Calculated properties

We ran PBEsol on rhombohedral GaIn2Sc2N5 (space group #166) and found that its lowest optical phonon at the zone centre (negative if imaginary) is 77.92 cm⁻¹, its mean electronic relative permittivity is 9.391 and its long-wavelength refractive index (mean over directions) is 3.064. We ran PBEsol on orthorhombic AuCo2Zr2 (space group #71) (remark: without LO-TO splitting) and found that its top optical phonon is 280 cm-1. We ran r2SCAN+rVV10 on Ge2As2S5 (space group P-3m1) and found that its density is 4.220 g/cm³, its mean distance to the nearest neighbour is 2.574 Å, its lattice constant a is 3.684 Å, its lattice constant c is 15.24 Å and its mean distance from the As site to its 6 nearest neighbours is 2.607 Å. When cubic AlCo4Nb (space group #216) is calculated with PBEsol, the lattice constant a is 6.562 Å, the density is 8.359 g/cm³ and the mean distance to the nearest neighbour is 2.440 Å.